Computed values

Crystal, System, Functional, Remark, ¹⁷O quadrupolar coupling constant C_Q [MHz]
amorphous InGaZnO4 of low density (4.75 g/cm³), "O atom (bonded to 1 In and 2 Ga at 1.85 to 2.10 Å), defect-free, quenched sample 1", HSE06 on r2SCAN geometries, such values missed their lab check; a learned potential made the glass, 6.29